With r2SCAN, we obtain for Zr3Ge3N8 (R3) ((0001) in-plane biaxial strain of +1%) a lattice constant a of 9.598 Å, a lattice constant c of 6.844 Å, a density of 5.507 g/cm³, a mean distance to the nearest neighbour of 1.893 Å, a shortest distance from Zr to its first shell of neighbours of 2.009 Å and a longest distance from Zr to its first shell of neighbours of 2.195 Å.
With PET-OMat-S (machine-learned potential), we obtain for Ag2Al3 (P-3m1) (-4.5% [0001] uniaxial strain, lateral dimensions fixed) an energy relative to the unstrained cell of 17.26 meV/atom and a uniaxial stress, positive in tension of -7.283 GPa.